DFT results

formula	space group	system	theory	remark	equilibrium activation energy of diffusion by vacancies, from its most stable site [eV]
Zr	P63/mmc	dissolved La	optB86b-vdW on r2SCAN geometries	the same calculation in r2SCAN missed its lab check on differences between solutes	2.51
Ti	P6₃/mmc, No. 194	Ru dissolved	PBEsol on r2SCAN geometries	the same calculation in r2SCAN missed its lab check on differences between solutes; this route is in doubt	2.65
Re	P6₃/mmc, No. 194	K dissolved	PBEsol on r2SCAN geometries	the same calculation in r2SCAN missed its lab check on differences between solutes; may not be converged with the cell's size; this route is in doubt	4.08
Ta	Im-3m	dissolved Cd	optB86b-vdW on r2SCAN geometries	the same calculation in r2SCAN missed its lab check on differences between solutes	3.80
Ir	Fm3̄m, No. 225	Be dissolved	PBEsol on r2SCAN geometries	the same calculation in r2SCAN missed its lab check on differences between solutes	3.86